{"formula": "Ba2PtH4", "sg": "I4/mmm", "xc": "PBEsol", "G_Hill [GPa]": 15.63, "Young's modulus E in the Hill approximation [GPa]": 41.38, "C11 [GPa]": 75.42, "C12 [GPa]": 24.93, "C13 [GPa]": 22.93}
{"formula": "Ca1 Si1 Zn2", "sg": "R-3m, #166", "xc": "PET-MAD-S 1.6 (machine-learned potential)", "G_Hill [GPa]": 34.10, "Young's modulus E in the Hill approximation [GPa]": 83.97, "C11 [GPa]": 132.8, "C12 [GPa]": 35.49, "C13 [GPa]": 20.02, "C33 [GPa]": 74.71}